Calculated properties

According to SCAN, In4GaAl3As8 (No. 115) (remark: doubtful: it includes the strain energy of another functional's geometry) has a ΔEf of -0.4 eV atom⁻¹.

At the LDA level, Ca2Pd (No. 139) shows a ΔEf of -0.5 eV atom⁻¹.

At the AM05+SOC level, ordered Sn0.5Si0.125Ge0.375 (No. 160) (remark: doubtful: it includes the strain energy of another functional's geometry) shows a ΔEf of 0.1 eV atom⁻¹.

According to r²SCAN+D3(BJ), K4SeSO6 (No. 156) has a ΔEf of -1.8 eV atom⁻¹.